Task: estimate the RPBE//rev-vdW-DF2 result for SiH3* on Ru(0001) bearing 3.1 pre-adsorbed N,N′-dimethylacetamidinate (Me-amd) ligands per nm² (1.59 nm² cell, Me-amd: N,N'-dimethylacetamidinate) (remark: the same calculation in rev-vdW-DF2 missed its lab check on clean surfaces; the clean surface's cell may differ in width).
Answer: weakening of adsorption relative to the clean surface (positive if weaker) 0.94 eV

Task: estimate the PBEsol result for the vacancy–germanium complex (v_Sc–Ge_Sc) in cubic scandium oxide (at the energy minimum of the migration path) (remark: a rival form or path lies close; not checked against measurements).
Answer: lowest of the three principal elastic dipole components, charge -2, Fermi level pinned to the VBM (positive = lattice dilation) -0.2 eV, intermediate principal value of the elastic dipole tensor (positive = expansive) for charge state -2, Fermi level at the VBM 0.8 eV and largest elastic dipole eigenvalue at charge -2, Fermi energy at the valence-band maximum (positive if the lattice expands) 5.0 eV

Task: estimate the r2SCAN on HSE06 geometries result for Ag on Ti's site in tetragonal SrTiO3 (I4/mcm) (charge -2, spin 1/2, about Ci symmetry, nucleus: Ti with 6 O at 1.80 to 2.02 Å, 3.89 Å from the atom with the most spin, mean of 2 alike) (remark: not checked against measurements; some of the distortion may be the host's own).
Answer: e²qQ/h of ⁴⁷Ti -30.4 MHz

Q: What does r2SCAN+rVV10 give for the band of the Al-C stretch of CH3 bonded to Al and Mo (mixed with the Mo-C stretch of CH3 bonded to Al and Mo; one mode per cell) at the reacting site after the step AlMe3 → AlMe2* + Me* on bare Mo(110) (1.1 nm² cell) (remark: such values missed their lab check in r2SCAN+rVV10; the product may have lower forms)?
A: The harmonic frequency is 460 cm-1.

Q: What does HSE06 give for titanium on the gallium site (Ti_Ga) in beta-gallium oxide (C2/m) (charge 0, spin 1/2, on the Ga site with 6 O at a mean 2.00 Å, about Cs symmetry, nucleus: O with 2 Ga at 1.82 to 1.93 Å and 1 Ti at 2.01 Å, 2.01 Å from the atom with the most spin, mean of 2 alike)?
A: The PAW-sphere p spin population of the atom is -0.002 electrons.

Q: What does r2SCAN+rVV10 give for the band of the rock of CH3 bonded to Si (mixed with the bend of OH bonded to two Al; the highest in wavenumber of 3 such; 3 modes per cell) at the reacting site before the step O-SiMe3* + TiCl4 → O-TiCl3* + SiMe3Cl (earlier: SiMe3(NMe2) binds at O-H and loses NMe2 as HNMe2) on hydroxylated α-Al2O3(0001) with a bridging OH density of 15.3 nm⁻² (A_cell = 1.4 nm²) (remark: such values missed their lab check in r2SCAN+rVV10)?
A: The harmonic freq. (intensity-weighted avg.) is 839 cm-1 and the harmonic wavenumber with deuterium substituted for hydrogen is 714 cm-1.

Q: What does r2SCAN on r2SCAN+rVV10 geometries give for a surface Si atom (bonded to Cl and Ge, and to 2 O of the adsorbate; 1.4 Å below the adsorbate-free surface's top heavy atom) beside reacted O2 (split into 2 × O (on Si)) on Si0.5Ge0.5(100)(2×1) surface with one chlorine atom bonded to each end of every dimer (θ = 0.82 nm⁻²) (remark: one random arrangement of the alloy; other products may be lower)?
A: The atoms-in-molecules (AIM) charge on Si in the ground state is 2.48 e and the Si Bader charge (core-hole state, incl. hole charge) is 2.19 e.

Task: estimate the PBEsol ΔSCF on HSE06 geometries result for an O atom (bonded to 1 Zn at 1.91 Å and 2 In at 2.10 to 2.23 Å; 2.7 Å from the defect's centre; 1.5 Å into the amorphous InGaZnO4 from the interface) at Cu on Ga's site with added H (charge 0; spin moment 1 μB; 3.6 Å into the amorphous InGaZnO4 from the interface) in a stack of model 2 of an amorphous SiO2 film on amorphous InGaZnO4 (remark: atoms' shifts narrowly missed their lab check; one small model of the interface; a lower structure may be missing).
Answer: initial-state part of the defect-induced O 1s BE shift (same atom, with vs. without the defect) -0.26 eV and O 1s ΔBE, final-state part (with defect minus without, same atom) -0.35 eV

Task: estimate the PBEsol result for lanthanum-doped ZrO2, monoclinic P21/c polymorph, 6.25% cation-site substitution, 1.56% of O sites vacant as compensation (coherent with the (001) plane of the polar phase at +2% biaxial strain, in its own most stable orientation, one SQS supercell (Zr30La2O63)) (remark: not checked against measurements).
Answer: total energy difference with respect to the Pca2_1 ferroelectric film -52.0 meV per formula unit

Q: What does ωB97M-V/C-PCM//B3LYP-D4 give for Si–Si bond rupture in aqueous medium with OH⁻ as the etching species (silicon represented by the cluster SiH2F–SiH3) (3 extra explicit H2O, [etchant] = 1 M, associative pathway) (remark: this method missed its lab check; the change with temperature is unreliable; rough, as its top isn't a saddle)?
A: The lg(k/s⁻¹) per bond from Eyring theory at 80 °C and c(etchant) = 1 mol/L is 6.2.

Q: What does r2SCAN+rVV10 give for HfO2 (orthorhombic, Pca21, polar) with 1.56% of the anions replaced by N and 1.56% by F (stress-free Hf32O62NF supercell, lowest-barrier unconstrained polarization reversal pathway found in 32 f.u.)?
A: The V_TS per cation is 32.93 Å3 and the computed band gap (at the transition state) is 4.57 eV.

Task: estimate the CCSD(T)//ωB97X-D3(BJ) result for the gas-phase dissociation SiPhCl3 → SiPhCl2 + Cl (remark: not checked against measurements).
Answer: dissociation energy at 0 K 4.74 eV

Q: What does optB88-vdW//rev-vdW-DF2 give for decomposition of surface-bound cyclo[CH(SiCl2)CHCHCHCH] to surface cyclopentadienyl and surface SiCl2 on Mo5Si3(110) terminated by Si (remark: the same calculation in rev-vdW-DF2 missed its lab check)?
A: The reaction barrier measured from the adsorbed reactant is 0.92 eV.

Q: What does r2SCAN+rVV10 on r2SCAN geometries give for an extra Mo atom in amorphous GeS2 (mean over cells' lowest sites) (remark: not checked against measurements; a learned potential made the glass; the guest binds to a flaw of the glass in some cells)?
A: The donor level (+/0) above E_v is 0.36 eV.

Task: estimate the r2SCAN+rVV10 on rescaled r2SCAN geometries result for boron trapped by the vanadium vacancy in V2AlC (vanadium aluminum carbide) (P6_3/mmc) (remark: not checked against measurements).
Answer: base-10 logarithm of the number of vacancies per host atom needed to bind half of the boron atoms at 100 °C -25.2, base-10 logarithm of the number of vacancies per host atom needed to bind half of the boron atoms at 400 °C -13.9 and base-10 logarithm of the number of vacancies per host atom needed to bind half of the boron atoms at 800 °C -8.7

Task: estimate the LC-ωPBE-D3(BJ)/SMD//B3LYP-D4 result for acid hydrolysis of the Si–C bond in the low-k organosilicate cluster model Si(OH)3-CH3 by aqueous H3O⁺ (1 further explicit water, etchant at 1 mol/L, dissociative path) (remark: this method missed its lab check; no saddle was found, so a constrained structure stands in for it; with so few waters the separated reactants lie too high, so the etchant seems too reactive).
Answer: ΔG(25 °C) for separated reactants → TS3 (H transfer accompanying Si–O formation) 162.0 kJ mol⁻¹

Task: estimate the r2SCAN+rVV10 with PBEsol's Born charges and ε∞ result for perovskite-type BaTiO3 in which zinc replaces 1 of the barium atoms in 8 formula units (single-domain P4mm phase at 0 K, strain fixed at the stress-free geometry, pseudocubic a ≤ b ≤ c) (remark: this method missed its lab check; the cell is polar, so this may be a frozen ferroelectric's response).
Answer: large-signal permittivity along b over ±1 MV/cm 114, P_ind along b at 1 MV/cm 10.03 μC/cm2 and energy storage density at 1 MV/cm along b 4.21 J/cm³

Task: estimate the r2SCAN+rVV10 result for the reaction As-As + HCl → As-Cl + H-As of one molecule with one As-As bond in As2Se3 (amorphous) (3 typical bonds, averaged) (remark: barely checked against measurements; a learned potential made the glass; probably about 0.2 eV too low, to judge by coupled cluster on molecules; many such bonds gave no path; at some sites the attacked bond doesn't fully break).
Answer: transition-state energy relative to the gas-phase molecule and pristine glass 1.23 eV and barrier to reaction from the molecule's energetically most favourable state beside the bond 1.32 eV

Q: What does PBEsol on r2SCAN+rVV10 geometries give for the 8-formula-unit perovskite SrTiO3 cell containing 2 Er in place of Ti and 1 vacant O site (stress-free P1 cell, most stable ordering found, pseudocubic frame with a ≤ b ≤ c) (remark: this method missed its lab check)?
A: The ion-clamped dielectric constant in the a direction is 4.95, the bb component of the electronic dielectric tensor is 5.06 and the high-frequency dielectric constant along c is 4.79.

Task: estimate the ωB97X-D3(BJ) result for the gas-phase silylation TaH3Cp2 + Si2H6 → TaH2(SiH3)Cp2 + SiH4.
Answer: first reactant's reacting Ta–H bond length 1.77 Å, MBO of the reacting Ta–H bond in reactant 1 0.92, atomic charge of Ta in the first reactant from Hirshfeld population analysis 0.25 e, second-reactant Si-Si bond length for the bond that reacts 2.33 Å, order of the reacting silicon-silicon bond in the second reactant from Mayer analysis 0.95 and q_Hirshfeld(Si) at the reaction site in reactant 2 0.2 e

Q: What does r2SCAN molecular dynamics give for one impact of a neutral 50 eV Ar atom on hydroxylated monoclinic HfO2(-111), with 2.3 terminal OH, 2.3 bridging OH and 2.3 H2O per nm² (straight down the normal, aimed 1.16 Å off the H atom sitting 0.2 Å above the top and 1.18 Å off the O atom sitting 0.3 Å below the top, slab at 0 K) (remark: not checked against measurements; a longer run might end differently; one trajectory, not a mean)?
A: The number of bonds of the slab remaining broken among retained atoms, after relaxation is 4 and the new-bond count of the slab between retained atoms, after relaxing is 4.

Q: What does r2SCAN give for an O atom (bonded to 3 In at 2.07 to 2.15 Å) in amorphous In-Ga-Zn-O (In:Ga:Zn = 10:1:1) (melt-quench model no. 7, without defects) (remark: such values missed their lab check; a learned potential made the glass)?
A: The C_Q(¹⁷O) is 5.58 MHz and the η_Q is 0.48.

Task: estimate the r2SCAN with a full core hole result for an O atom (neighbours Ga at 1.82 Å (which has 5 O), Ga at 1.89 Å (5 O), Ga at 1.92 Å (5 O)) in a-In-Ga-O (cation ratio In:Ga = 1:5) (pristine, quenched model 7, 1 eV broadening, energies calibrated against the measured ZnO peak) (remark: such values missed their lab check; a learned potential made the glass).
Answer: O K-edge onset energy (σ = 0.25 Mb) 532.66 eV, centre of gravity of the oxygen K-edge X-ray absorption spectrum over 528–548 eV 539.71 eV, O K-edge XAS peak position (1st of 3 peaks) 534.3 eV, absorption peak position E_peak at the O K edge (peak 2 of 3) 538.5 eV and O K-edge photoabsorption peak location (no. 3 of 3) 541.7 eV

Task: estimate the DD-PBE0 on HSE06 geometries result for Zn on Ga's site next to a vacancy of N in wurtzite GaN (P63mc) (charge +1, spin 1/2, about Cs symmetry, nucleus: Ga with 4 N at 1.93 to 1.99 Å, 6.24 Å from the atom with the most spin) (remark: this charge is never the stable one; rough, as it's sensitive to the k-mesh; the isotropic part lacks core polarization).
Answer: isotropic hyperfine parameter a(⁶⁹Ga) 25.0 MHz and axial hyperfine coupling constant b of ⁶⁹Ga (with A∥ = a + 2b) 1.18 MHz

Q: What does optB88-vdW on rev-vdW-DF2 geometries give for an ordered monolayer of the phosphonic acid C10H6F17O3P (R-PO(OH)2 → RPO3H* + ½ H2, R = 1H,1H,2H,2H-perfluorodecyl) on uncoated NiAl(110) substrate (remark: this kind of calculation missed its lab check)?
A: The surface coverage that minimizes the energy per molecule (out of 2.47, 2.89 and 3.46) is 2.89 molecules/nm².

Q: What does transition-state theory on HSE06-D3(BJ)//r2SCAN+rVV10 give for the etch step (*N)3Si(NH2) + HF(g) + NH3(g) → (*N)3SiF + NH3(g) + NH3(g) (HF replacing NH2, with NH3 as the proton's relay) on amorphous Si3N4 functionalized with NH2 (4.3/nm²) and NH (4.3/nm²) (reaction site: Si, initial bonds to N: 1.72, 1.75, 1.77 and 1.77 Å, bond broken: 1.72 Å, cell area: 1.16 nm²) (remark: r2SCAN+rVV10 missed its lab check on barriers; its edge-sharing tetrahedra may be unusually reactive; one patch of a glass that a learned potential made; one site of one small amorphous model; the barrier may be largely the molecule's release from another site; the surface is metastable, as it has a lower form)?
A: The base-10 logarithm of the first-order rate constant in s⁻¹ for reaction of the adsorbed reactant at 25 °C is -11.6.

Task: estimate the r2SCAN result for substitutional Ti at the Σ5(310)[001] symmetric tilt grain boundary in fcc Cu (40-site bicrystal, 3.6 Å wide at its narrowest, GBs every 12 Å, one Ti atom per 0.20 nm² of GB, strained along the GB normal at 0 K with lateral lattice constants fixed, ε = 0 at the pristine bicrystal length, positive = tensile).
Answer: normal stress σ_n (ε = 0%) -1.3 GPa, normal stress σ_n (ε = 3%) 4.2 GPa, normal stress σ_n (ε = 6%) 9.0 GPa, normal stress σ_n (ε = 9%) 13.1 GPa, normal stress σ_n (ε = 12%) 16.3 GPa and normal stress σ_n (ε = 15%) 18.6 GPa

Task: estimate the r2SCAN molecular dynamics result for one impact of a neutral 25 eV F atom on bare TiN(100) slab (normal incidence, on a line 1.08 Å from N at the top and 1.12 Å from Ti 0.2 Å below the top, slab at 0 K, depth measured down from the highest host atom, negative above it) (remark: one trajectory, not a mean).
Answer: instantaneous slab kinetic energy (t = 0.5 fs) 0.00 eV, instantaneous slab kinetic energy (t = 4.3 fs) 0.03 eV, instantaneous slab kinetic energy (t = 8 fs) 0.21 eV, instantaneous slab kinetic energy (t = 11.9 fs) 1.13 eV, instantaneous slab kinetic energy (t = 14.8 fs) 4.57 eV and instantaneous slab kinetic energy (t = 18.8 fs) 12.88 eV

Q: What does HSE06 on r2SCAN+rVV10 geometries give for cubic rocksalt (B1) Al0.67Sc0.33N with calcium and silicon substituting 2.08% and 2.08% of the cations, respectively (unstressed, disorder represented by a single Al30Sc16SiCaN48 quasirandom cell) (remark: this method missed its lab check)?
A: The computed band gap (counting any defect levels) is 2.39 eV.

Task: estimate the HSE06 (partly with r2SCAN force constants) + T-matrix and Boltzmann transport result for P on Te's site in ZnTe (F-43m) (charge -1, no free-carrier scattering) (remark: the same calculation in r2SCAN missed its lab check on dopants that give free carriers; the defect's scattering is probably a little low).
Answer: k_L (300 K, defect conc. 1e17 cm⁻³) 17.9 W/(m·K), lattice thermal conductivity κ_L (300 K, 1e18 defects/cm³) 17.9 W/(m·K), κ_lat(300 K) at a defect concentration of 1×10¹⁹ cm⁻³ 17.4 W/(m·K), lattice thermal conductivity at room temperature for a defect concentration of 1 × 10²⁰ cm⁻³ 14.2 W/(m·K) and κ_L at room temperature with 1 × 10²¹ defects/cm³ 6.83 W/(m·K)

Q: What does HISS give for interstitial H near the interface of HfO2 on Si(001) (0.7 Å into the amorphous HfO2 from interface 1, the upper (001) face of Si against HfO2, bonded to 1 O at charge +1, bonded to 1 Hf + 1 Si at charge -1) (remark: one site in one model; one charge is only metastable; its rebonding leaves an atom further out short of a bond; its depth differs with its charge; the same calculation in HSE06 missed its lab check)?
A: The thermodynamic transition level ε(+1/0) relative to the Si valence band maximum is 2.92 eV.

Task: estimate the PBEsol ΔSCF on HSE06 geometries result for an O atom (bonded to 2 Si at 1.62 to 1.64 Å with an angle of 144°; 4.1 Å from the defect's centre; 0.6 Å into the amorphous SiO2 from the interface) at a Si vacancy with added H (charge 0; spin moment 1 μB; 3.0 Å into the Si from the interface) in a stack of Si(001)–SiO2 interface model 3 (remark: atoms' shifts narrowly missed their lab check; one small model of the interface; the mean of any spin-split line; atoms move off their sites).
Answer: O 1s CLS vs. mean BE inside defect-free a-SiO2 -0.83 eV